Computed values

RPBE//r2SCAN+rVV10 gives the reaction Ge (second layer) + Si (top layer) → Ge (top layer) + Si (second layer) (direct exchange between the top two layers; the two bonded atoms swap places directly, with no adatom or vacancy to help) on Cl-passivated Si(001)-(2×1) with −3.0% biaxial in-plane strain (2.22 nm² supercell) (remark: not checked against measurements; a structure isn't fully relaxed) a ΔE‡ of 2.72 eV, an energy barrier of the reverse step of 2.44 eV and an overall kinetic barrier (largest cumulative energy climb between any state and a later one) of 2.72 eV.

optB88-vdW//r2SCAN+rVV10 predicts that the reaction N-[C2H6ClSi]* + MoCl5 → N-MoCl4* + [C2H6ClSi]Cl at a full inhibitor layer of dichlorodimethylsilane (bound by SiMe2Cl2 + H* → SiC2H6Cl* + HCl; 2.6 per nm²) on amorphous Si3N4 with surface densities of 4.3 NH2 and 4.3 NH per nm² (surface cell area 1.16 nm²) (remark: not checked against measurements; from a constrained structure, not a true saddle; its edge-sharing tetrahedra may be unusually reactive; its electronic state is in doubt; one patch of a glass that a learned potential made; the slab has a lower form) has an activation energy from the adsorbed state of 3.74 eV.

rev-vdW-DF2//r2SCAN+rVV10 gives the reaction O-BCl2* + NH3 → O-BCl(NH2)* + HCl (co-reactant's ligand exchange; following O-H* + BCl3 → O-BCl2* + HCl; the grafted B is bonded to one O of the surface) on α-cristobalite SiO2(101) with 4.9 single silanols per nm² (1.63 nm² cell) (remark: r2SCAN+rVV10 missed its lab check on barriers) an activation barrier relative to the adsorbed state of 0.95 eV and a ΔE‡ measured from the infinitely separated reactants of -0.52 eV.

rev-vdW-DF2//r2SCAN+rVV10 gives the reaction C3H9OSi* + H* → C3H10OSi at a full inhibitor layer of (dimethylamino)trimethylsilane (bound by SiMe3(NMe2) + H* → SiC3H9* + C2H7N; 2.5 per nm²) on amorphous HfO2 with 6.7 OH per nm² (1.19 nm² cell) (remark: r2SCAN+rVV10 missed its lab check on layers' densities and losses; one patch of a glass that a learned potential made) an energy barrier to reaction of 0.73 eV, a heat of reaction at the DFT energy level (ΔE), to adsorbed products of 0.72 eV, a ΔE_rxn (separated products) of 2.02 eV and a byproduct desorption energy, E_des of 1.30 eV.

RPBE//r2SCAN+rVV10 gives the etch step (*Si)3SiH + Br2(g) → (*Si)2SiHBr + *SiBr (Br2 breaking the Si-Si back bond) on Si(111) with one H on each top Si atom (1.15 nm² supercell) (remark: r2SCAN+rVV10 missed its lab check on barriers; a lower path may exist) an activation barrier relative to the adsorbed state of 1.09 eV, a relative energy of the transition state, with the separated reactants as zero of 1.19 eV and an overall barrier height, max(Ej − Ei) for state j after state i of 1.32 eV.

r2SCAN+rVV10 predicts that the reaction thiophene → C4H3S* + H* (by C-H scission, with the H going to the surface's N) on bare TiN(100) surface (surface cell area 1.16 nm²) (remark: this method missed its lab check on barriers; its electronic state is in doubt) has an activation energy from the adsorbed state of 1.68 eV and a transition-state level, with the zero of energy at the separated reactants of 0.39 eV.